Calculated properties

[DFT (PBEsol)] CdBeZn2S4 [P3m1], +4.5% shear strain between [1-100] and [0001]: calculated direct band gap = 1.766 eV
[SCAN] TiGeO4 [Pmc21] (remark: doubtful: it includes the strain energy of another functional's geometry): formation energy = -2.5 eV/atom
[PBEsol+DMFT] Mn4Co4BiSb3 [P-43m, No. 215], fixed Mn4Rh4BiSb3 cell: calculated band gap = 0.0 eV
[SCAN0] ScTlSnBr6 [P312, No. 149], under uniaxial strain of -1.5% in the [1-100] direction: calculated band gap = 4.4 eV
[DFT (r2SCAN)] K2BaSnI6 [R3, No. 146]: cell volume per atom = 49 Å3/atom
[DFT (r2SCAN)] Sr2LaTaO6 [R-3]: lattice parameter a = 6.066 Å, lattice parameter c = 14.35 Å, density = 6.438 g/cc, mean distance to the closest neighbouring atom = 2.139 Å
[DFT (PBEsol)] stannite-type copper cadmium tin selenide (remark: doubtful): mean κ_lat (T = 300 K) = 4.935 W/(m K), κph(300 K) perpendicular to the c axis = 5.189 W/(m K), κph ∥ c at room temperature = 4.427 W/(m K), direction-averaged lattice contribution to the thermal conductivity at room temperature with every element isotopically pure = 4.988 W/(m K); vs experimental value: thermal conductivity 1.01 W/(m K) (stannite, 298 K), thermal conductivity 1.01 W/(m K)
[hybrid DFT (HSE06)] FePd [Fddd] (remark: doubtful: this method may have relaxed the cell to another structure than the given one): DOS near EF (about ±0.4 eV) = 0.489 states/eV per atom, spin polarization near the Fermi level = -54.20 %, ω_max(Γ) of the simulation cell = 233.0 cm^-1
[DFT (r2SCAN)] Mn2PtB2 [Cmmm, No. 65]: wavenumber of the lowest-lying optical phonon at the Brillouin zone centre (negative if imaginary) = 144.0 cm^-1
[PET-OMat-S (machine-learned potential)] In4BAs3Sb2 [Cm, No. 8]: cell volume per atom = 28 Å3/atom
[SevenNet-0 (machine-learned potential)] WRuIrRh [Pmmm, No. 47]: bulk modulus = 292 GPa
[hybrid DFT (HSE06)] Hf2Ru [P4/mmm, No. 123] (remark: without LO-TO splitting): highest phonon wavenumber at q = 0 (without LO–TO splitting) = 209 cm^-1